Calculated properties

PbO2 (C2/m), (110) surface, 8.8 Å film by TM (remark: doubtful: it includes the strain energy of another functional's geometry) => E_surf 1.13 J/m2
K4AgCl5 (I4), (110) surface, 13.5 Å film by r²SCAN => E_surf 0.24 J/m2